DFT results

Li2S3Si (space group Cc, #9) by HSE06 hybrid DFT (remark: without LO-TO splitting) => ω_max(Γ) 601 cm-1
Ti3Cu (space group Fm-3m), on the lattice of Ti3Ir by DFT (PBEsol) => calculated band gap 0.00 eV